Computed values

Er2CuCd in P4/mmm; r2SCAN; ρph(300 K) along the best-conducting direction (r2SCAN, SOC-corrected where applicable): 29.35 μΩ·cm
Y-Pd compound YPd in No. 63; phonons alone in r2SCAN, at 300 K; electronic mean free path ℓ at room temperature: 8.7 nm